{"compound": "Zr3NO", "space_group": "R-3", "system": "+1.12% shear strain between [1-100] and [0001]", "method": "DFT-r2SCAN", "average nearest-neighbor distance ⟨dNN⟩ [Å]": 2.249, "distance from nitrogen to the closest atom in its first coordination shell [Å]": 2.237, "maximum first-shell bond length around nitrogen [Å]": 2.297}
{"compound": "Zn2Ag2Sr3P4", "space_group": "P-3m1", "system": "+1.2% biaxial strain in the (10-10) plane", "method": "DFT-PBEsol", "atomic volume [Å^3/atom]": 21.9}
{"compound": "FeMnSr3O7", "space_group": "I4mm", "method": "DFT-HSE06", "net spin moment [Bohr magnetons per atom]": 0.58}
{"compound": "CdPd", "space_group": "Pm-3m", "method": "rSCAN", "theoretical energy gap [eV]": 0.00}